{"formula": "RuTi", "sg": "Pm-3m, #221", "case": "one C atom captured by the Ti monovacancy, C neighbouring 4 Ru and 1 Ti, vacancy creation included, C from CH4 precursor giving off H2, Ti removed to its elemental phase", "xc": "RPBE on rescaled r2SCAN geometries", "remark": "not checked against measurements", "heat of solution without zero-point correction [eV]": 5.91, "zero-point-corrected dissolution energy (zero-point term from r²SCAN) [eV]": 5.34}
{"formula": "trimolybdenum silicide", "sg": "Pm-3n, #223", "case": "Si-site W", "xc": "r2SCAN", "remark": "not checked against measurements", "dissolution energy of W with elemental bulk W and Si as reference states [eV]": 2.39}
{"formula": "molybdenum mononitride", "sg": "Pnma, #62", "case": "N-site Os, Δμi ≤ 0 and vacancy E_f ≥ 0 as the only bounds on the rich limits, no limits from other compounds", "xc": "optB86b-vdW on r2SCAN geometries", "remark": "not checked against measurements; the perfect host can distort, which makes this less sure", "dissolution energy of Os from bulk Os (Mo-rich) [eV]": 6.81, "dissolution energy of Os from bulk Os (N-rich) [eV]": 7.89}
{"formula": "titanium monosilicide", "sg": "Pnma, #62", "case": "Si-site Pd", "xc": "r2SCAN", "remark": "not checked against measurements", "dissolution energy of Pd with elemental bulk Pd and Si as reference states [eV]": 1.19}
{"formula": "amorphous Sc2O3 with one added Rh atom", "case": "in charge state +2, EF = (E_VBM + E_CBM)/2, averaged over the most favourable site per cell", "xc": "r2SCAN+rVV10 on r2SCAN geometries", "remark": "not checked against measurements; a learned potential made the glass", "solution energy with bulk rhodium as the reference state [eV]": 2.18, "incorporation energy relative to an isolated Rh atom [eV]": -3.61}
{"formula": "niobium diboride", "sg": "P6/mmm, #191", "case": "Ag interstitial", "xc": "r2SCAN", "remark": "not checked against measurements; the ideal crystal is unstable in this method; it pushes an atom of B off its site", "E_sol(Ag) vs. bulk Ag [eV]": 9.47}
{"formula": "Ti2CN", "sg": "I41/amd", "case": "interstitial Nb, an ordered alloy", "xc": "r2SCAN", "remark": "not checked against measurements; it pushes an atom of Ti off its site", "E_sol(Nb) vs. bulk Nb [eV]": 9.26}
{"formula": "Pd2Si", "sg": "P-62m", "case": "Li on Pd's site, the lowest of the inequivalent sites", "xc": "r2SCAN", "remark": "not checked against measurements", "dissolution energy of Li with elemental bulk Li and Pd as reference states [eV]": -0.05}
{"formula": "IrSi", "sg": "Pnma", "case": "interstitial Ni", "xc": "PBEsol on r2SCAN geometries", "remark": "not checked against measurements", "E_sol(Ni) vs. bulk Ni [eV]": 0.70}
{"formula": "VN", "sg": "P-6m2", "case": "Cl trapped at a vacancy of V, Cl next to 6 N and 3 V, including the vacancy's formation, Cl taken from Cl2 gas, removed V referred to the pure element", "xc": "RPBE on rescaled r2SCAN geometries", "remark": "not checked against measurements", "heat of solution without zero-point correction [eV]": 9.12, "zero-point-corrected dissolution energy (zero-point term from r²SCAN) [eV]": 9.15}
{"formula": "Mo3Al", "sg": "Pm-3n, #223", "case": "Al-site Pt", "xc": "RPBE on r2SCAN geometries", "remark": "not checked against measurements", "dissolution energy of Pt with elemental bulk Pt and Al as reference states [eV]": 0.61}
{"formula": "ruthenium(IV) oxide", "sg": "P42/mnm, #136", "case": "one F atom captured by the Ru monovacancy, V_Ru-trapped F, 2 Ru/2 O coordination, host O relaxed away from lattice sites, V_Ru formation counted, F delivered by HF with H2 evolved, pure Ru reference", "xc": "r2SCAN+rVV10 on rescaled r2SCAN geometries", "remark": "not checked against measurements; run without spin, though r2SCAN would give the crystal moments", "heat of solution without zero-point correction [eV]": 6.24, "zero-point-corrected dissolution energy (zero-point term from r²SCAN) [eV]": 6.19}
{"formula": "amorphous TiSi2O6 network", "case": "one triplet O2 molecule, lowest-energy solute site in one amorphous cell, centred 3.2 Å from the nearest atom of the solute-free host, minimum solute–host separation r(O–Ti) = 2.95 Å", "xc": "PBE0-D3(BJ) on r2SCAN+rVV10 geometries", "remark": "not checked against measurements; a learned potential made the glass; bonds of the glass change; the search can miss sites where the gas takes an electron or reacts", "binding energy of the dissolved species in the host (free gas as zero, negative if bound) [eV]": -0.13}
{"formula": "tantalum hemicarbide", "sg": "P-3m1, #164", "case": "Ta-site Zn, Δμi ≤ 0 and vacancy E_f ≥ 0 as the only bounds on the rich limits, no limits from other compounds", "xc": "r2SCAN", "remark": "not checked against measurements", "dissolution energy of Zn from bulk Zn (Ta-rich) [eV]": 2.98, "dissolution energy of Zn from bulk Zn (C-rich) [eV]": 1.89}
{"formula": "molybdenum phosphide", "sg": "P-6m2, #187", "case": "Pt interstitial", "xc": "RPBE on r2SCAN geometries", "remark": "not checked against measurements", "E_sol(Pt) vs. bulk Pt [eV]": 5.29}
{"formula": "tungsten semicarbide", "sg": "P-31m, #162", "case": "Cl interstitial, ground-state configuration, Cl adjacent to 8 C and 6 W, Cl2 gas as the Cl reservoir", "xc": "RPBE on rescaled r2SCAN geometries", "remark": "not checked against measurements", "heat of solution without zero-point correction [eV]": 5.79, "zero-point-corrected dissolution energy (zero-point term from r²SCAN) [eV]": 5.82}
{"formula": "Ti2AlC", "sg": "P63/mmc, #194", "case": "one P atom captured by the Ti monovacancy, P coordinated by 5 Ti and 7 Al, one Al displaced from its site onto the Ti sublattice, vacancy formation energy included, P from PH3 with H2 as by-product, removed Ti referenced to elemental Ti", "xc": "r2SCAN+rVV10 on rescaled r2SCAN geometries", "remark": "not checked against measurements", "heat of solution without zero-point correction [eV]": 1.06, "zero-point-corrected dissolution energy (zero-point term from r²SCAN) [eV]": 0.85}
{"formula": "pentatitanium trisilicide", "sg": "P63/mcm, #193", "case": "Ti-site Fe, lowest-energy inequivalent site", "xc": "r2SCAN", "remark": "not checked against measurements", "dissolution energy of Fe with elemental bulk Fe and Ti as reference states [eV]": 0.97}
{"formula": "amorphous Ta50N32O18 with one added Ru atom", "case": "largest interstitial voids as initial sites, relaxed, arithmetic mean over sites", "xc": "PBEsol on r2SCAN geometries", "remark": "not checked against measurements; a learned potential made the glass; an estimate, as the glass settled further at some sites; the glass settled further at some sites", "solution energy with bulk ruthenium as the reference state [eV]": 0.72}
{"formula": "niobium trialuminide", "sg": "I4/mmm, #139", "case": "Al-site Sb, lowest-energy inequivalent site", "xc": "optB86b-vdW on r2SCAN geometries", "remark": "not checked against measurements", "dissolution energy of Sb with elemental bulk Sb and Al as reference states [eV]": 1.19}
{"formula": "vanadium aluminum carbide", "sg": "P63/mmc, #194", "case": "C-site Au", "xc": "r2SCAN", "remark": "not checked against measurements", "defect formation energy of dissolved Au, carbon chemical potential from diamond, Au from its bulk [eV]": 7.30}
{"formula": "trinickel silicide", "sg": "Pm-3m, #221", "case": "Si-site Ge", "xc": "r2SCAN", "remark": "not checked against measurements", "dissolution energy of Ge with elemental bulk Ge and Si as reference states [eV]": 0.80}
{"formula": "OsAl", "sg": "Pm-3m", "case": "Re on Os's site, rich limits set by the pure elements or spontaneous vacancies, ignoring other compounds", "xc": "RPBE on r2SCAN geometries", "remark": "not checked against measurements", "dissolution energy of Re from bulk Re (Os-rich) [eV]": 0.70, "dissolution energy of Re from bulk Re (Al-rich) [eV]": -0.03}
{"formula": "an extra In atom in amorphous W2C", "case": "relaxed from the largest voids, mean over sites", "xc": "PBEsol on r2SCAN geometries", "remark": "not checked against measurements; a learned potential made the glass; an estimate, as the glass settled further at some sites", "solution energy with bulk indium as the reference state [eV]": 2.16}